Calculated properties

| crystal | symmetry | case | functional | remark | result |
|---|---|---|---|---|---|
| ZrCuSi2 | P4/nmm | (001) surface, Si-terminated, with Zr beneath | r²SCAN | - | work function φ 4.08 eV |
| TiNiSi-type LaPtSn | - | (101) surface, La-terminated, with LaPt beneath | r²SCAN | - | E_surf 0.87 J/m² |
| BaWO4-II | - | C incorporated on the O sublattice, site 4e at 0.22 0.73 0.55 | HSE06 | further charges may be stable | (0/-2) charge transition level above the VBM 3.59 eV; (0/-2) charge transition level below the CBM 1.54 eV |
| C28H22CuN8O6 | P-1 | (010) surface, ending in half a plane of H over H, from the bulk band edges | HSE06 | - | E_vac − E_VBM 5.67 eV |
| ScSbTe3 | Pnma | Sb on the Te site, site 4c at 0.29 0.25 0.21 | r2SCAN+rVV10 with HSE06 band edges | - | number of unpaired electrons per defect of charge 0 1; number of unpaired electrons per defect of charge -1 0.00 |
| HfZrO4 | Pc | Sr incorporated on the Hf sublattice adjacent to the O vacancy, an ordered alloy | r²SCAN | - | (0/-1) charge transition level above the VBM 3.42 eV; (-1/-2) charge transition level above the VBM 4.02 eV; (-2/-4) charge transition level above the VBM 4.55 eV |
| Cu2BeSnSe4 | I-4 | (110) surface, ending in half a plane of Se over Se and CuSn, from the bulk band edges | r²SCAN | - | E_vac − E_VBM 5.21 eV |
| Ba6Ga5O | R-3c | (10-14) surface, Ba-terminated, with 2 Ga beneath and, on the other side, Ba-terminated, with Ba beneath | r²SCAN | - | average surface energy 0.52 J/m²; mean direction-averaged surface stress (tensile positive) 0.5 N/m |
| 2H-MoS2 | - | F incorporated on the S sublattice adjacent to W incorporated on the Mo sublattice | HSE06 | shallow levels aren't counted | highest stable charge state 1 e; min. stable charge state -1 e |
| YSb3O9 | P2_1/m | - | r²SCAN | - | ΔE_f -1.99 eV/atom |
| Ba4Ti3O10 | Fmm2 | (110) surface, terminated by a half layer of O, with a half layer of O, BaO, Ti, a half layer of O and BaO beneath, from the bulk band edges | HSE06 | - | E_vac − E_CBM 2.50 eV |
| Pb5Ti5O14 | P1 | F on O's site, site 1a at 0.42 0.78 0.89 | r2SCAN with HSE06 band edges | further charges may be stable | number of unpaired electrons per defect of charge +1 0.00; number of unpaired electrons per defect of charge 0 1 |
| monoclinic CuMnO2 | - | (100) surface, O-terminated, with CuMn beneath, from the bulk band edges | r2SCAN+U | - | E_vac − E_CBM 4.40 eV |
| Mg2Pd3Sn | P-3m1 | (10-10) surface, ending in half a plane of PdSn over MgPd | r²SCAN | - | E_surf 1.25 J/m² |
| ZnVSF5 | P-1 | (010) surface, terminated by 3 F, with V beneath | r²SCAN | - | work function φ 6.99 eV |
| Co(C4H6N8)(N3)2 | P-1 | (010) surface, terminated by 3 N (out of CH2N4), with Co, 2 N, CH2N4 and N beneath, from the bulk band edges | r2SCAN+rVV10 | - | E_vac − E_CBM 4.36 eV |
| BaLa2PtO5 | P4/mbm | (100) surface, La-terminated, with 2 O beneath | r²SCAN | The ionisation energy lies outside the usual range, so it may be wrong | E_surf 1.42 J/m² |
| YP5 | P21/m | S on P's site, site 4f at 0.29 0.53 0.4, in the growth that favours it most | r2SCAN with HSE06 band edges | further charges may be stable | E_f(q = +1, E_F = E_VBM) 0.78 eV; E_f(q = 0, E_F = E_VBM) 1.45 eV; E_f(q = -1, E_F = E_VBM) 2.84 eV |
| Ag2Al2Te3Se | C2 | (20-1) surface, ending in Te over Al, from the bulk band edges | HSE06 | - | E_vac − E_VBM 5.84 eV |
| Mg3HgTe4 | P-43m | N incorporated on the Te sublattice | HSE06 | - | (+3/+1) charge transition level above the VBM 0.21 eV; (+3/+1) charge transition level below the CBM 1.77 eV; (+1/0) charge transition level above the VBM 0.50 eV; (+1/0) charge transition level below the CBM 1.49 eV; (0/-1) charge transition level above the VBM 0.52 eV; (0/-1) charge transition level below the CBM 1.46 eV |
| NixCu1−xWO4 (x = 0.375) | P2/c | chemically disordered alloy | HSE06 | - | computed energy band gap 3.27 eV |
| YNi2Si | Pnma | (101) surface, Y-terminated, with Y and Si beneath | r²SCAN | - | work function φ 2.91 eV |
| delafossite AgAlO2 | R-3m | (01-12) surface, O-terminated, with AgAl beneath | r²SCAN | - | energy of filled surface states above the top of the valence band 0.32 eV; azimuthally averaged tensile surface stress 1.5 N/m |
| HoTl3 | Pm-3m | (110) surface, HoTl-terminated, with 2 Tl beneath and, on the other side, terminated by 2 Tl, with HoTl beneath | r²SCAN | - | average surface energy 0.68 J/m²; mean direction-averaged surface stress (tensile positive) 1.3 N/m |
| Zr3GaC2 | P6_3/mmc | dilute Si impurity | r²SCAN | it replaces Ga; with a chemical potential of -0.84 eV for the replaced atom | heat of solution with respect to the pure elemental solute -0.96 eV |
| CuAsO4 | C2/m | As on the Cu site, in equilibrium with the phases into which the crystal would decompose | r2SCAN+rVV10 with HSE06 band edges | further charges may be stable | formation energy ΔE_f with the Fermi level at the center of the bandgap 1.29 eV |
| cubic CaTiO3 | Pm-3m | (210) surface, ending in CaO over TiO2, from the bulk band edges | HSE06 | - | E_vac − E_VBM 5.58 eV |
| CaPdSi | P2_1/c | (010) surface, CaPdSi-terminated, with CaPdSi beneath | r²SCAN | - | E_surf 1.21 J/m² |
| Sc4GeS2 | Cmcm | (001) surface, Sc-terminated, with S, Sc and ScGe beneath and, on the other side, S-terminated, with Sc and ScGe beneath | r²SCAN | - | average surface energy 1.16 J/m²; mean direction-averaged surface stress (tensile positive) 1.1 N/m |
| KC3O4N3 | C2/m | - | r2SCAN with HSE06 band edges | - | n-type pinning energy below the conduction band minimum 2.55 eV |
| MnF3 | C2/c | (100) surface, terminated by a half layer of F, with F and Mn beneath | r2SCAN+U | - | computed E_g,surf 0.57 eV |
| Pt2B | Pnnm | (010) surface, Pt-terminated, with B beneath | r²SCAN | - | E_surf 2.08 J/m² |